Calculated properties

According to r2SCAN meta-GGA, CoNiZn2 (space group I4/mmm) has a ΘCW of 70 K, a maximum spin-wave velocity of 54 km s⁻¹ and a smallest spin wave velocity of 37 km s⁻¹.
At the r2SCAN meta-GGA level, the 197Au Mössbauer spectrum of SrY2Au2 (space group P4/mbm) shows a quadrupole splitting (QS) at the Au site of -2.31 mm/s, an Au-site Vzz of -21.3 ×10²¹ V/m² and an EFG asymmetry parameter η at the Au site of 0.35.
According to r2SCAN+rVV10, Ru(11-20)/1L GeSe (remark: the sheet didn't stay whole) has an interfacial separation d_int of 1.19 angstrom and a VL shift on addition of the two-dimensional layer of -0.127 eV.
According to r2SCAN meta-GGA, Mg2AuZn (space group Cmcm) has an Au quadrupolar coupling constant CQ (absolute value) of 77.7 MHz and a highest nuclear quadrupole resonance frequency of gold of 39.0 MHz.